Simulation summary

initially bare InP(110), after adsorbing 4.1 HBr per nm², 1.47 nm² cell
functional: r2SCAN+rVV10
remark: from a provisional projection
average ICOHP of the H-P bonds for added H coordinated to 1 P: -6.50 eV
avg. H-P bond order from ICOBI, added H on 1 P: 0.94